Relaxed structures from a DFT study of interstitial H near the interface of pseudomorphic Al0.5Ga0.5N on GaN(0001)

They can include metastable forms and reference structures, such as a clean host or a free molecule. Learned potentials proposed many of the starting structures, and made any amorphous part.

A periodic cell (Al40Ga120HN160, charge +1), relaxed in HSE06:
321
Lattice="12.7344 0 0 0 11.0283 0 0 0 25.6158" pbc="T T T"
N 0.002 1.841 0.729
N 3.181 1.835 0.697
N 6.368 1.837 0.742
N 9.548 1.838 0.685
N 1.587 4.597 0.696
N 4.776 4.597 0.745
N 7.959 4.597 0.698
N 11.144 4.597 0.729
N 3.182 7.356 0.742
N 6.368 7.354 0.698
N 9.553 7.354 0.73
N 12.731 7.352 0.685
N 1.593 10.112 0.729
N 4.772 10.108 0.687
N 7.96 10.112 0.73
N 11.14 10.109 0.683
Ga 11.137 0.917 1.34
Ga 9.548 3.673 1.346
Ga 6.362 9.191 1.348
Ga 12.728 9.188 1.34
Ga 1.593 0.921 1.359
Ga 4.769 0.914 1.351
Ga 7.966 0.921 1.36
Ga 0.002 3.679 1.359
Ga 3.175 3.673 1.35
Ga 6.374 3.679 1.363
Ga 1.582 6.433 1.35
Ga 4.78 6.44 1.363
Ga 7.957 6.433 1.351
Ga 11.147 6.437 1.355
Ga 3.187 9.197 1.361
Ga 9.556 9.194 1.354
N 1.591 0.92 3.311
N 4.772 0.918 3.307
N 7.96 0.92 3.311
N 11.139 0.919 3.298
N 0 3.678 3.311
N 3.18 3.675 3.306
N 6.368 3.678 3.314
N 9.548 3.675 3.303
N 1.588 6.433 3.306
N 4.776 6.436 3.314
N 7.957 6.433 3.306
N 11.143 6.435 3.308
N 3.184 9.193 3.312
N 6.364 9.191 3.304
N 9.551 9.192 3.307
N 12.731 9.19 3.299
Ga 3.182 1.839 3.943
Ga 6.366 1.838 3.94
Ga 9.552 1.839 3.941
Ga 12.731 1.838 3.937
Ga 1.591 4.596 3.943
Ga 4.773 4.595 3.94
Ga 7.96 4.596 3.943
Ga 11.14 4.596 3.938
Ga 3.181 7.353 3.94
Ga 6.367 7.354 3.943
Ga 9.55 7.353 3.938
Ga 12.733 7.354 3.941
Ga 1.588 10.109 3.938
Ga 4.775 10.11 3.945
Ga 7.958 10.109 3.938
Ga 11.142 10.111 3.937
N 3.182 1.839 5.9
N 6.365 1.839 5.898
N 9.549 1.839 5.897
N 12.732 1.838 5.895
N 1.591 4.596 5.899
N 4.773 4.595 5.899
N 7.957 4.596 5.899
N 11.14 4.595 5.896
N 3.182 7.352 5.898
N 6.366 7.352 5.9
N 9.549 7.352 5.896
N 12.733 7.353 5.897
N 1.589 10.109 5.896
N 4.774 10.11 5.901
N 7.957 10.11 5.896
N 11.141 10.11 5.894
Ga 1.589 0.919 6.527
Ga 4.774 0.92 6.529
Ga 7.957 0.919 6.527
Ga 11.141 0.919 6.525
Ga 3.182 3.677 6.529
Ga 6.365 3.676 6.529
Ga 9.549 3.677 6.527
Ga 12.732 3.676 6.527
Ga 1.59 6.434 6.528
Ga 4.773 6.433 6.529
Ga 7.958 6.434 6.529
Ga 11.14 6.434 6.525
Ga 3.18 9.19 6.527
Ga 6.366 9.19 6.528
Ga 9.549 9.191 6.525
Ga 12.732 9.191 6.525
N 1.589 0.919 8.488
N 4.773 0.921 8.488
N 7.955 0.919 8.488
N 11.14 0.918 8.482
N 3.182 3.677 8.489
N 6.364 3.677 8.492
N 9.548 3.676 8.486
N 12.732 3.676 8.488
N 1.59 6.433 8.488
N 4.773 6.432 8.492
N 7.956 6.433 8.488
N 11.14 6.433 8.485
N 3.18 9.189 8.488
N 6.365 9.189 8.486
N 9.549 9.19 8.485
N 12.731 9.191 8.483
Ga 3.181 1.839 9.114
Ga 6.365 1.838 9.117
Ga 9.55 1.838 9.11
Ga 12.729 1.837 9.113
Ga 1.59 4.595 9.114
Ga 4.772 4.595 9.12
Ga 7.957 4.595 9.115
Ga 11.139 4.596 9.113
Ga 3.181 7.351 9.117
Ga 6.365 7.352 9.115
Ga 9.548 7.353 9.113
Ga 12.731 7.354 9.11
Ga 1.587 10.108 9.113
Ga 4.774 10.109 9.109
Ga 7.957 10.108 9.113
Ga 11.141 10.11 9.112
N 3.182 1.841 11.078
N 6.363 1.839 11.084
N 9.552 1.838 11.069
N 12.727 1.836 11.074
N 1.592 4.595 11.078
N 4.77 4.593 11.09
N 7.957 4.594 11.078
N 11.137 4.595 11.074
N 3.18 7.35 11.084
N 6.364 7.352 11.079
N 9.547 7.352 11.075
N 12.732 7.354 11.069
N 1.585 10.107 11.075
N 4.775 10.11 11.068
N 7.955 10.107 11.075
N 11.142 10.11 11.071
Ga 1.585 0.918 11.693
Ga 4.771 0.914 11.701
Ga 7.963 0.918 11.693
Ga 11.137 0.916 11.709
Ga 3.178 3.675 11.712
Ga 6.366 3.677 11.704
Ga 9.549 3.672 11.704
Ga 12.729 3.674 11.692
Ga 1.582 6.434 11.702
Ga 4.774 6.434 11.704
Ga 7.958 6.434 11.703
Ga 11.141 6.434 11.697
Ga 3.181 9.195 11.693
Ga 6.363 9.193 11.704
Ga 9.551 9.191 11.697
Ga 12.727 9.189 11.708
N 1.613 0.934 13.649
N 0.022 3.691 13.649
N 4.743 0.896 13.672
N 7.993 0.934 13.65
N 11.11 0.9 13.68
N 3.152 3.66 13.703
N 6.392 3.695 13.681
N 9.521 3.655 13.673
N 1.552 6.419 13.672
N 4.803 6.448 13.681
N 7.932 6.418 13.672
N 11.17 6.45 13.655
N 3.21 9.214 13.65
N 6.336 9.178 13.674
N 9.581 9.208 13.655
N 12.699 9.172 13.679
Al 3.177 1.818 14.236
Ga 6.37 1.819 14.249
Al 1.57 4.602 14.236
Al 7.972 4.601 14.239
Ga 3.166 7.365 14.249
Al 6.379 7.362 14.239
Al 9.55 1.837 14.255
Ga 12.731 1.838 14.268
Ga 4.774 4.596 14.269
Ga 11.141 4.597 14.266
Ga 9.555 7.356 14.269
Al 12.725 7.354 14.255
Ga 1.586 10.11 14.266
Al 4.772 10.105 14.253
Ga 7.964 10.11 14.267
Al 11.139 10.109 14.258
N 3.142 1.787 16.133
N 1.527 4.588 16.133
N 7.952 4.586 16.134
N 6.355 7.354 16.134
N 6.402 1.827 16.209
N 9.518 1.821 16.156
N 0.026 1.857 16.231
N 11.167 4.614 16.229
N 12.697 7.334 16.155
N 3.19 7.388 16.209
N 9.58 7.37 16.231
N 1.611 10.124 16.229
N 4.741 10.088 16.154
N 7.993 10.124 16.23
N 11.108 10.091 16.157
N 4.801 4.612 16.327
Ga 3.075 3.615 16.707
Al 6.453 3.632 16.715
Al 4.779 6.532 16.715
Al 1.58 0.908 16.794
Ga 4.767 0.905 16.793
Al 7.974 0.911 16.794
Ga 11.131 0.911 16.8
Ga 9.554 3.669 16.8
Al 12.719 3.678 16.794
Ga 1.572 6.436 16.794
Ga 7.957 6.433 16.794
Al 11.145 6.437 16.795
Al 3.178 9.206 16.793
Ga 6.366 9.199 16.799
Al 9.558 9.192 16.796
Ga 12.718 9.184 16.8
N 6.431 3.676 18.631
Ga 4.771 4.594 18.577
N 4.807 6.492 18.631
N 1.626 0.94 18.689
N 7.989 0.94 18.691
N 3.126 3.644 18.701
N 0.034 3.698 18.689
N 11.175 6.453 18.691
N 3.216 9.21 18.69
N 9.583 9.209 18.692
N 4.743 0.905 18.755
N 11.109 0.901 18.76
N 9.515 3.659 18.76
N 1.563 6.414 18.755
N 7.92 6.412 18.756
N 6.333 9.171 18.759
N 12.701 9.171 18.76
Ga 0.005 1.843 19.333
Al 3.178 1.828 19.329
Ga 6.373 1.835 19.334
Al 9.545 1.835 19.332
Al 1.579 4.597 19.329
Al 7.955 4.596 19.331
Ga 11.148 4.602 19.334
Ga 3.182 7.361 19.334
Al 6.365 7.351 19.331
Ga 9.559 7.358 19.333
Al 12.725 7.35 19.332
Ga 1.596 10.114 19.333
Al 4.768 10.106 19.331
Ga 7.968 10.113 19.333
Al 11.135 10.106 19.332
H 4.798 4.612 20.514
N 3.148 1.825 21.221
N 9.514 1.819 21.224
N 1.562 4.573 21.221
N 7.915 4.571 21.224
N 6.323 7.33 21.224
N 12.701 7.33 21.223
N 4.739 10.094 21.223
N 11.106 10.088 21.224
N 0.03 1.857 21.293
N 6.397 1.862 21.294
N 11.172 4.614 21.292
N 3.218 7.37 21.293
N 9.576 7.367 21.293
N 1.621 10.128 21.292
N 7.988 10.127 21.293
N 4.804 4.613 21.52
Al 1.592 0.919 21.868
Ga 4.764 0.915 21.874
Al 7.968 0.918 21.87
Ga 11.132 0.912 21.867
Ga 3.122 3.642 21.925
Al -0.001 3.679 21.868
Al 6.421 3.651 21.932
Ga 9.545 3.67 21.868
Ga 1.58 6.429 21.873
Ga 7.947 6.428 21.873
Al 11.146 6.437 21.868
Al 4.779 6.495 21.933
Al 3.186 9.201 21.87
Ga 6.358 9.191 21.869
Al 9.556 9.192 21.868
Ga 12.722 9.184 21.867
N 1.628 0.941 23.761
N 4.74 0.902 23.828
N 7.993 0.94 23.762
N 11.108 0.901 23.822
N 0.036 3.699 23.761
N 6.412 3.692 23.802
N 9.516 3.659 23.824
N 1.559 6.413 23.827
N 7.922 6.414 23.828
N 4.81 6.466 23.802
N 11.177 6.455 23.76
N 3.218 9.212 23.762
N 6.333 9.172 23.824
N 9.585 9.211 23.76
N 12.7 9.171 23.822
N 3.142 3.653 23.858
Ga 0.004 1.843 24.396
Al 3.177 1.829 24.422
Ga 6.375 1.831 24.416
Al 9.547 1.837 24.405
Al 1.58 4.596 24.422
Ga 4.781 4.6 24.422
Al 7.964 4.597 24.424
Ga 11.148 4.6 24.397
Ga 3.18 7.364 24.416
Al 6.37 7.358 24.424
Ga 9.557 7.357 24.397
Al 12.728 7.352 24.405
Ga 1.595 10.114 24.397
Al 4.771 10.107 24.408
Ga 7.966 10.113 24.398
Al 11.138 10.108 24.403

A periodic cell (Al40Ga120HN160, charge +1), relaxed in HSE06:
321
Lattice="12.7344 0 0 0 11.0283 0 0 0 25.6158" pbc="T T T"
N 0.001 1.839 0.724
N 3.179 1.834 0.688
N 6.367 1.84 0.724
N 9.547 1.837 0.68
N 1.586 4.593 0.688
N 4.769 4.593 0.71
N 7.954 4.595 0.68
N 11.143 4.596 0.726
N 12.732 7.35 0.68
N 3.185 7.352 0.723
N 6.364 7.351 0.679
N 9.552 7.354 0.723
N 1.593 10.109 0.725
N 4.772 10.108 0.679
N 7.96 10.111 0.725
N 11.14 10.108 0.68
Ga 4.773 0.913 1.345
Ga 11.134 0.915 1.34
Ga 3.175 3.671 1.347
Ga 9.543 3.672 1.341
Ga 1.585 6.435 1.346
Ga 7.954 6.432 1.341
Ga 6.362 9.188 1.34
Ga 12.726 9.186 1.341
Ga 1.59 0.918 1.359
Ga 7.964 0.922 1.354
Ga 6.371 3.678 1.352
Ga 12.733 3.676 1.36
Ga 4.779 6.437 1.352
Ga 11.146 6.437 1.355
Ga 3.189 9.193 1.355
Ga 9.555 9.194 1.353
N 1.591 0.919 3.306
N 4.772 0.918 3.297
N 7.959 0.921 3.304
N 11.139 0.918 3.296
N 0 3.676 3.306
N 3.18 3.675 3.296
N 6.365 3.678 3.3
N 9.547 3.675 3.296
N 1.589 6.432 3.298
N 4.776 6.432 3.3
N 7.956 6.432 3.295
N 11.143 6.434 3.304
N 3.184 9.191 3.304
N 6.364 9.189 3.295
N 9.551 9.191 3.303
N 12.731 9.189 3.296
Ga 3.183 1.837 3.942
Ga 6.365 1.838 3.937
Ga 9.55 1.838 3.94
Ga 12.731 1.836 3.939
Ga 1.591 4.596 3.942
Ga 4.773 4.595 3.939
Ga 7.958 4.596 3.939
Ga 11.139 4.595 3.938
Ga -0.001 7.353 3.941
Ga 3.182 7.351 3.937
Ga 6.367 7.352 3.938
Ga 9.548 7.352 3.937
Ga 1.589 10.107 3.938
Ga 4.775 10.109 3.941
Ga 7.957 10.109 3.936
Ga 11.142 10.11 3.94
N 3.182 1.838 5.894
N 6.365 1.838 5.892
N 9.55 1.838 5.894
N 12.733 1.838 5.894
N 1.591 4.595 5.894
N 4.773 4.595 5.892
N 7.957 4.595 5.893
N 11.141 4.595 5.893
N -0.001 7.352 5.894
N 3.183 7.352 5.892
N 6.365 7.352 5.893
N 9.549 7.352 5.892
N 1.59 10.108 5.893
N 4.774 10.109 5.894
N 7.957 10.109 5.891
N 11.142 10.109 5.894
Ga 1.59 0.918 6.53
Ga 4.774 0.919 6.529
Ga 7.957 0.919 6.528
Ga 11.141 0.919 6.529
Ga 3.182 3.676 6.53
Ga 6.365 3.676 6.529
Ga 9.549 3.676 6.529
Ga 12.732 3.676 6.53
Ga 1.591 6.433 6.529
Ga 4.774 6.433 6.53
Ga 7.957 6.433 6.528
Ga 11.14 6.433 6.529
Ga -0.001 9.19 6.529
Ga 3.182 9.19 6.529
Ga 6.366 9.19 6.529
Ga 9.549 9.19 6.528
N 1.59 0.919 8.488
N 4.774 0.919 8.485
N 7.957 0.919 8.486
N 11.141 0.919 8.485
N 3.182 3.676 8.486
N 6.365 3.676 8.487
N 9.549 3.676 8.484
N 12.733 3.676 8.487
N 1.591 6.433 8.485
N 4.774 6.433 8.487
N 7.957 6.433 8.484
N 11.141 6.433 8.487
N -0.001 9.19 8.485
N 3.182 9.19 8.487
N 6.366 9.19 8.484
N 9.549 9.19 8.486
Ga 3.183 1.839 9.118
Ga 6.364 1.838 9.12
Ga 9.55 1.839 9.116
Ga 12.732 1.837 9.12
Ga 1.592 4.596 9.118
Ga 4.773 4.594 9.121
Ga 7.958 4.596 9.117
Ga 11.14 4.594 9.12
Ga 0 7.353 9.117
Ga 3.181 7.351 9.121
Ga 6.367 7.353 9.117
Ga 9.548 7.352 9.119
Ga 1.589 10.108 9.12
Ga 4.775 10.11 9.117
Ga 7.956 10.109 9.119
Ga 11.142 10.11 9.116
N 3.185 1.84 11.076
N 6.363 1.837 11.081
N 9.552 1.839 11.074
N 12.731 1.837 11.081
N 1.593 4.596 11.076
N 4.771 4.594 11.082
N 7.959 4.596 11.075
N 11.139 4.594 11.08
N 0.002 7.353 11.075
N 3.18 7.351 11.082
N 6.368 7.354 11.075
N 9.547 7.351 11.079
N 1.589 10.108 11.081
N 4.776 10.111 11.075
N 7.955 10.108 11.079
N 11.144 10.11 11.074
Ga 1.593 0.92 11.704
Ga 4.772 0.918 11.715
Ga 7.959 0.92 11.702
Ga 11.139 0.917 11.713
Ga 0.001 3.677 11.704
Ga 3.18 3.675 11.716
Ga 6.367 3.678 11.704
Ga 9.547 3.675 11.713
Ga 1.589 6.431 11.715
Ga 4.776 6.434 11.705
Ga 7.955 6.432 11.714
Ga 11.143 6.435 11.702
Ga 3.184 9.191 11.704
Ga 6.364 9.189 11.714
Ga 9.551 9.191 11.702
Ga 12.731 9.189 11.713
N 1.622 0.937 13.663
N 4.744 0.903 13.686
N 7.988 0.938 13.659
N 11.111 0.902 13.682
N 0.031 3.694 13.662
N 3.153 3.659 13.689
N 6.396 3.695 13.663
N 9.52 3.659 13.683
N 1.562 6.415 13.686
N 7.928 6.417 13.684
N 4.806 6.451 13.664
N 11.173 6.452 13.659
N 3.214 9.208 13.661
N 6.336 9.174 13.684
N 9.581 9.209 13.658
N 12.704 9.172 13.684
Ga 0 1.839 14.27
Al 3.182 1.838 14.262
Ga 6.369 1.84 14.273
Al 9.549 1.837 14.257
Al 1.59 4.595 14.262
Ga 4.777 4.597 14.276
Al 7.958 4.596 14.259
Ga 11.144 4.598 14.27
Ga 3.186 7.354 14.273
Al 6.367 7.353 14.26
Ga 9.553 7.355 14.27
Al 12.733 7.351 14.259
Ga 1.593 10.11 14.272
Al 4.774 10.11 14.259
Ga 7.961 10.112 14.271
Al 11.141 10.109 14.258
N 3.15 1.821 16.167
N 9.518 1.819 16.156
N 0.026 1.853 16.233
N 6.395 1.856 16.237
N 1.56 4.576 16.166
N 4.803 4.613 16.245
N 7.927 4.579 16.159
N 11.171 4.613 16.232
N 6.336 7.337 16.16
N 12.704 7.332 16.159
N 3.213 7.37 16.238
N 9.581 7.371 16.232
N 1.62 10.124 16.235
N 4.742 10.093 16.16
N 7.989 10.129 16.233
N 11.11 10.091 16.157
Al 1.591 0.918 16.788
Ga 4.768 0.914 16.795
Al 7.965 0.923 16.79
Ga 11.131 0.912 16.793
Al 0 3.676 16.787
Ga 3.174 3.671 16.795
Al 6.377 3.68 16.791
Ga 9.543 3.67 16.788
Ga 1.583 6.43 16.795
Al 4.784 6.443 16.791
Ga 7.953 6.431 16.792
Al 11.147 6.437 16.789
Al 3.189 9.195 16.791
Ga 6.36 9.191 16.792
Al 9.556 9.195 16.79
Ga 12.723 9.183 16.793
N 1.618 0.932 18.688
N 7.992 0.944 18.689
N 0.028 3.691 18.687
N 6.404 3.701 18.695
N 4.817 6.458 18.695
N 11.178 6.454 18.688
N 3.22 9.21 18.692
N 9.585 9.213 18.688
N 4.743 0.905 18.765
N 11.109 0.899 18.759
N 3.152 3.657 18.783
N 9.521 3.656 18.751
N 1.564 6.412 18.766
N 7.933 6.42 18.756
N 6.338 9.183 18.755
N 12.7 9.166 18.757
Ga 0.001 1.838 19.318
Al 3.17 1.821 19.303
Ga 6.378 1.845 19.32
Al 9.546 1.837 19.321
Al 1.572 4.591 19.304
Ga 4.784 4.603 19.283
Al 7.967 4.6 19.314
Ga 11.143 4.603 19.31
Al 12.728 7.346 19.323
Ga 3.195 7.359 19.32
Al 6.377 7.365 19.315
Ga 9.564 7.363 19.322
Ga 1.595 10.102 19.313
Al 4.772 10.108 19.324
Ga 7.971 10.12 19.321
Al 11.136 10.105 19.322
N 3.111 1.747 21.209
N 9.518 1.824 21.219
N 1.487 4.575 21.209
N 7.972 4.593 21.209
N 12.704 7.318 21.22
N 6.376 7.384 21.21
N 4.741 10.097 21.223
N 11.111 10.087 21.219
N 0.028 1.853 21.294
N 6.399 1.865 21.29
N 11.151 4.624 21.278
N 5.016 4.74 21.257
N 3.225 7.367 21.29
N 9.593 7.382 21.287
N 1.61 10.086 21.281
N 8.002 10.144 21.286
Al 1.546 0.837 21.859
Ga 4.778 0.91 21.871
Al 7.973 0.925 21.861
Ga 11.12 0.903 21.861
Al 6.488 3.671 21.865
Ga 9.552 3.671 21.861
Al 12.652 3.677 21.859
H 4.34 4.379 21.922
Ga 1.586 6.439 21.87
Ga 7.971 6.444 21.858
Al 11.145 6.441 21.861
Al 4.839 6.554 21.863
Al 3.19 9.194 21.86
Ga 6.379 9.219 21.86
Al 9.559 9.199 21.86
Ga 12.71 9.163 21.86
Ga 2.72 3.402 21.972
N 1.623 0.934 23.749
N 6.406 3.698 23.749
N 4.815 6.459 23.748
N 4.74 0.901 23.82
N 7.993 0.943 23.755
N 11.106 0.898 23.818
N 3.128 3.643 23.81
N 0.031 3.695 23.75
N 9.517 3.657 23.819
N 1.56 6.412 23.82
N 7.927 6.416 23.815
N 11.178 6.452 23.755
N 3.219 9.21 23.754
N 6.336 9.176 23.818
N 9.585 9.213 23.755
N 12.698 9.167 23.818
Al 3.18 1.802 24.427
Ga 6.377 1.84 24.395
Al 9.546 1.837 24.402
Ga 12.732 1.836 24.395
Al 1.56 4.61 24.426
Ga 4.797 4.609 24.391
Al 7.962 4.6 24.404
Ga 11.139 4.603 24.399
Ga 3.19 7.359 24.395
Al 6.374 7.358 24.403
Ga 9.558 7.36 24.392
Al 12.726 7.351 24.402
Ga 1.593 10.1 24.397
Al 4.774 10.103 24.401
Ga 7.968 10.116 24.394
Al 11.137 10.106 24.401

A periodic cell (Al40Ga120HN160, net moment 1 μB), relaxed in HSE06:
321
Lattice="12.7344 0 0 0 11.0283 0 0 0 25.6158" pbc="T T T"
N 0.004 1.841 0.728
N 3.184 1.839 0.684
N 6.372 1.841 0.728
N 9.551 1.839 0.682
N 1.592 4.596 0.683
N 4.78 4.599 0.727
N 7.96 4.597 0.683
N 11.146 4.599 0.728
N -0.001 7.354 0.683
N 3.188 7.356 0.727
N 6.368 7.354 0.683
N 9.555 7.356 0.726
N 1.595 10.113 0.728
N 4.776 10.111 0.683
N 7.963 10.113 0.726
N 11.143 10.111 0.682
Ga 1.599 0.924 1.35
Ga 4.773 0.919 1.336
Ga 7.966 0.924 1.349
Ga 11.139 0.918 1.335
Ga 0.007 3.681 1.349
Ga 3.181 3.676 1.335
Ga 6.375 3.681 1.349
Ga 9.548 3.676 1.336
Ga 1.589 6.433 1.335
Ga 4.782 6.439 1.348
Ga 7.956 6.433 1.335
Ga 11.149 6.439 1.349
Ga 3.191 9.196 1.348
Ga 6.365 9.19 1.335
Ga 9.558 9.196 1.348
Ga 12.731 9.19 1.336
N 1.596 0.923 3.305
N 4.776 0.92 3.297
N 7.963 0.922 3.304
N 11.143 0.92 3.296
N 0.004 3.68 3.304
N 3.184 3.678 3.296
N 6.371 3.68 3.304
N 9.551 3.677 3.296
N 1.592 6.435 3.296
N 4.779 6.437 3.304
N 7.959 6.435 3.296
N 11.146 6.437 3.304
N 0 9.192 3.296
N 3.187 9.194 3.304
N 6.367 9.192 3.296
N 9.555 9.194 3.304
Ga 0.001 1.84 3.931
Ga 3.187 1.841 3.935
Ga 6.369 1.84 3.931
Ga 9.554 1.841 3.935
Ga 1.595 4.598 3.934
Ga 4.777 4.597 3.931
Ga 7.962 4.598 3.935
Ga 11.144 4.597 3.931
Ga 0.003 7.355 3.935
Ga 3.185 7.354 3.931
Ga 6.37 7.355 3.935
Ga 9.552 7.354 3.932
Ga 1.593 10.111 3.932
Ga 4.779 10.112 3.935
Ga 7.96 10.111 3.931
Ga 11.145 10.112 3.935
N 0.002 1.84 5.891
N 3.186 1.841 5.892
N 6.369 1.84 5.891
N 9.553 1.841 5.892
N 1.594 4.598 5.892
N 4.777 4.597 5.89
N 7.961 4.598 5.892
N 11.144 4.597 5.891
N 0.002 7.355 5.892
N 3.185 7.354 5.89
N 6.37 7.355 5.892
N 9.553 7.354 5.891
N 1.593 10.112 5.891
N 4.778 10.112 5.892
N 7.961 10.112 5.891
N 11.145 10.112 5.892
Ga 1.593 0.921 6.524
Ga 4.778 0.922 6.525
Ga 7.961 0.921 6.525
Ga 11.145 0.922 6.525
Ga 0.002 3.678 6.524
Ga 3.186 3.679 6.525
Ga 6.369 3.678 6.524
Ga 9.553 3.679 6.525
Ga 1.594 6.436 6.525
Ga 4.777 6.435 6.524
Ga 7.961 6.436 6.525
Ga 11.144 6.435 6.524
Ga 0.002 9.193 6.525
Ga 3.185 9.192 6.524
Ga 6.37 9.193 6.525
Ga 9.552 9.193 6.525
N 1.593 0.921 8.484
N 4.777 0.922 8.482
N 7.961 0.921 8.484
N 11.144 0.922 8.482
N 0.001 3.678 8.484
N 3.186 3.679 8.482
N 6.369 3.678 8.484
N 9.553 3.678 8.482
N 1.594 6.436 8.482
N 4.777 6.435 8.484
N 7.961 6.436 8.482
N 11.144 6.435 8.484
N 0.002 9.193 8.482
N 3.185 9.192 8.484
N 6.369 9.193 8.482
N 9.552 9.193 8.484
Ga 0.001 1.84 9.117
Ga 3.187 1.841 9.115
Ga 6.368 1.84 9.117
Ga 9.554 1.841 9.115
Ga 1.595 4.598 9.115
Ga 4.776 4.597 9.117
Ga 7.962 4.598 9.115
Ga 11.143 4.597 9.117
Ga 0.003 7.355 9.115
Ga 3.184 7.354 9.117
Ga 6.37 7.355 9.115
Ga 9.552 7.354 9.117
Ga 1.593 10.111 9.117
Ga 4.778 10.112 9.114
Ga 7.96 10.111 9.118
Ga 11.145 10.112 9.115
N -0.001 1.839 11.077
N 3.188 1.841 11.072
N 6.367 1.839 11.077
N 9.555 1.842 11.072
N 1.596 4.598 11.072
N 4.775 4.596 11.077
N 7.963 4.598 11.072
N 11.142 4.596 11.077
N 0.004 7.356 11.072
N 3.183 7.353 11.077
N 6.372 7.356 11.072
N 9.55 7.354 11.077
N 1.591 10.11 11.077
N 4.78 10.113 11.071
N 7.959 10.111 11.077
N 11.146 10.113 11.072
Ga 1.595 0.922 11.703
Ga 4.776 0.92 11.714
Ga 7.963 0.923 11.704
Ga 11.142 0.92 11.715
Ga 0.003 3.679 11.703
Ga 3.183 3.677 11.714
Ga 6.371 3.679 11.703
Ga 9.55 3.677 11.715
Ga 1.591 6.434 11.714
Ga 4.779 6.437 11.703
Ga 7.959 6.434 11.714
Ga 11.146 6.436 11.703
Ga -0.001 9.192 11.714
Ga 3.187 9.194 11.703
Ga 6.367 9.192 11.714
Ga 9.554 9.194 11.704
N 1.623 0.939 13.657
N 4.748 0.903 13.681
N 7.992 0.94 13.659
N 11.114 0.905 13.683
N 0.032 3.696 13.657
N 3.156 3.66 13.681
N 6.401 3.696 13.658
N 9.523 3.661 13.683
N 1.563 6.419 13.681
N 7.932 6.418 13.681
N 4.809 6.454 13.657
N 11.174 6.453 13.657
N 3.216 9.211 13.657
N 6.34 9.176 13.681
N 9.584 9.211 13.659
N 12.706 9.177 13.681
Ga 0.005 1.843 14.278
Al 3.185 1.837 14.26
Ga 6.372 1.842 14.277
Al 9.552 1.84 14.264
Al 1.592 4.597 14.26
Ga 4.781 4.599 14.274
Al 7.96 4.597 14.264
Ga 11.148 4.599 14.278
Al -0.001 7.355 14.26
Ga 3.188 7.357 14.273
Al 6.37 7.355 14.26
Ga 9.555 7.356 14.277
Ga 1.596 10.113 14.276
Al 4.777 10.111 14.263
Ga 7.964 10.114 14.277
Al 11.143 10.112 14.264
N 3.154 1.816 16.154
N 9.521 1.823 16.161
N 0.032 1.858 16.236
N 6.398 1.857 16.235
N 1.562 4.579 16.155
N 4.808 4.614 16.231
N 7.929 4.579 16.16
N 11.175 4.615 16.236
N 6.341 7.338 16.154
N 12.699 7.339 16.154
N 3.215 7.372 16.23
N 9.582 7.372 16.235
N 1.622 10.127 16.235
N 4.746 10.092 16.16
N 7.99 10.13 16.235
N 11.112 10.095 16.16
Al 1.599 0.923 16.799
Ga 4.769 0.915 16.803
Al 7.967 0.926 16.8
Ga 11.136 0.918 16.805
Al 0.01 3.683 16.802
Ga 3.177 3.668 16.791
Al 6.375 3.682 16.799
Ga 9.545 3.674 16.805
Ga 1.581 6.433 16.791
Al 4.787 6.441 16.789
Ga 7.952 6.431 16.803
Al 11.149 6.44 16.799
Al 3.191 9.195 16.799
Ga 6.361 9.187 16.803
Al 9.558 9.197 16.799
Ga 12.726 9.188 16.803
N 1.627 0.937 18.694
N 7.996 0.943 18.695
N 3.156 3.634 18.742
N 0.043 3.703 18.698
N 6.404 3.699 18.695
N 1.541 6.431 18.742
N 4.829 6.465 18.677
N 11.175 6.457 18.694
N 3.22 9.211 18.695
N 9.587 9.214 18.695
N 4.749 0.898 18.763
N 11.114 0.906 18.764
N 9.523 3.662 18.764
N 7.932 6.418 18.763
N 6.341 9.176 18.764
N 12.701 9.178 18.763
Ga 0.013 1.849 19.333
Al 3.181 1.827 19.329
Ga 6.378 1.845 19.333
Al 9.548 1.839 19.333
Al 1.604 4.603 19.332
Ga 4.782 4.604 19.327
Al 7.957 4.595 19.332
Ga 11.157 4.603 19.333
Ga 3.193 7.354 19.327
Al 6.369 7.354 19.33
Ga 9.561 7.361 19.333
Al 12.723 7.356 19.33
Ga 1.601 10.114 19.333
Al 4.774 10.106 19.332
Ga 7.971 10.119 19.333
Al 11.138 10.112 19.332
H 3.165 5.503 20.199
N 3.151 1.819 21.225
N 9.518 1.82 21.226
N 1.545 4.569 21.244
N 7.929 4.577 21.226
N 6.335 7.335 21.225
N 12.7 7.336 21.225
N 4.744 10.094 21.227
N 11.109 10.091 21.226
N 0.03 1.856 21.296
N 6.403 1.855 21.295
N 4.823 4.606 21.312
N 11.173 4.615 21.296
N 3.215 7.39 21.312
N 9.583 7.372 21.296
N 1.622 10.133 21.296
N 7.992 10.128 21.295
Al 1.597 0.926 21.866
Ga 4.77 0.917 21.864
Al 7.968 0.922 21.865
Ga 11.133 0.914 21.864
Ga 3.177 3.664 21.874
Al 6.387 3.674 21.871
Ga 9.543 3.672 21.864
Al 12.728 3.674 21.872
Ga 1.577 6.435 21.874
Al 4.787 6.441 21.871
Ga 7.951 6.429 21.864
Al 11.148 6.439 21.866
Al 3.191 9.21 21.871
Ga 6.36 9.187 21.864
Al 9.558 9.195 21.865
Ga 12.726 9.188 21.864
N 1.629 0.943 23.762
N 4.745 0.903 23.824
N 7.997 0.941 23.761
N 11.111 0.901 23.823
N 0.034 3.697 23.766
N 3.152 3.658 23.828
N 6.408 3.697 23.765
N 9.519 3.659 23.823
N 1.559 6.417 23.828
N 7.927 6.416 23.823
N 4.813 6.457 23.765
N 11.18 6.456 23.761
N 3.221 9.218 23.766
N 6.336 9.173 23.823
N 9.588 9.213 23.761
N 12.702 9.174 23.823
Ga 0.006 1.842 24.392
Al 3.182 1.837 24.401
Ga 6.376 1.842 24.392
Al 9.55 1.838 24.399
Al 1.589 4.595 24.4
Ga 4.785 4.6 24.39
Al 7.959 4.596 24.401
Ga 11.148 4.601 24.392
Ga 3.192 7.36 24.39
Al 6.367 7.353 24.4
Ga 9.558 7.358 24.39
Al 12.731 7.354 24.401
Ga 1.598 10.117 24.392
Al 4.775 10.111 24.4
Ga 7.967 10.114 24.39
Al 11.141 10.11 24.399
